AgSn₂TeSe₃ in #166, neutral Sn-on-Se antisite defect (SnSe), 28-atom cell; r²SCAN; average outward displacement of the defect's nearest neighbors 0.065 Å; maximum atomic displacement in the host lattice 0.290 Å
TaTe5 in Cmcm; rVV10 (remark: without LO-TO splitting); highest optical phonon frequency at Γ 187 cm^-1
Ba₃InS₄Cl in #140, neutral O interstitial (Oᵢ), 36-atom cell, from the pure elements; LDA (remark: doubtful: it includes the strain energy of another functional's geometry); energy of formation -1.63 eV
Ga₂AlB₂As₅ in #160, neutral missing As atom (VAs) (next to 3 Al and 1 Ga), 30-atom cell; r²SCAN; average outward displacement of the defect's nearest neighbors -0.435 Å; maximum atomic displacement in the host lattice 0.921 Å
CoAg in #164; PET-OMat-S (machine-learned potential); bulk modulus 124 GPa
La2IrGe, (100) film, about 11 Å thick (on the ordered crystal's own axes), with Y for the outermost La; vdW-DF3-opt2; DOS within ~0.2 eV of E_F 0.969 states/eV per atom
WAlO₄ in #65, Sb-for-W substitution (SbW), 1 in 4; GGA-PBEsol (remark: doubtful: two programs disagree under PBEsol); energy of substitution 2.19 eV
HfFe₄Pt in #216, neutral missing Hf atom (VHf), 24-atom cell; r²SCAN; average outward displacement of the defect's nearest neighbors -0.031 Å; maximum atomic displacement in the host lattice 0.035 Å
Ni₃AgCu₄ in #25, neutral missing Ni atom (VNi) (next to 6 Cu and 6 Ni), 32-atom cell, from the pure elements; GGA-PBEsol; energy of formation 1.69 eV
TaS₂ (tantalum disulfide) in #166, Bi-for-Ta substitution (BiTa), 1 in 8; rVV10; DOS within ~0.4 eV of E_F 0.443 states/eV per atom
ZrPtSi in #186, Ni-for-Pt substitution (NiPt), 1 in 12; r2SCAN+rVV10; energy of substitution 0.80 eV
ordered Ag₃Ta₀.₅Nb₀.₅S₄ in #115, neutral missing Ag atom (VAg) (site 3 of 3), 32-atom cell; r²SCAN; calculated widest gap in the density of states around E_F 1.931 eV; calculated HOMO-LUMO gap 0.000 eV